First-principles data

Within r2SCAN, Fe3 Na1 O12 V4 (R-3) is found to have a largest spin moment on one atom of 3.570 μB. Cr1 Nb1 O4 (Cmcm) was studied in PBE (remark: not the ground state), where its largest spin moment on one atom equals 2.957 μB. Within PBE, Au4 K1 V6 (Fddd) is found to have a largest spin moment on one atom of 0.000 μB. NiN6H12O4 (C2/m) (+2.4% uniaxial strain along [010]) was studied in r2SCAN+rVV10, where its largest spin moment on one atom equals 1.572 μB, its energy relative to the unstrained cell equals 0.219 meV/atom and its uniaxial stress, positive in tension equals 0.717 GPa. Within PBE+U, SrGdFe2O5 (Pmc21) is found to have a largest spin moment on one atom of 6.830 μB. A 2D sheet of F12 Mn1 Sb2 (in-plane uniaxial ε = +1.5%, ⊥ shortest lattice translation, other dimensions kept constant) was studied in HSE03, where its largest spin moment on one atom equals 4.292 μB. Mn1 Te2 Zn1 (P-4m2) ((001) plane strained biaxially by +1.5%, remaining dimensions unchanged) was studied in PBEsol, where its largest spin moment on one atom equals 4.052 μB, its energy relative to the unstrained cell equals 3.548 meV/atom and its mean in-plane stress, positive in tension equals 1.331 GPa. Li4Mn5Fe3O16 (Cm) was studied in r2SCAN, where its largest spin moment on one atom equals 4.130 μB.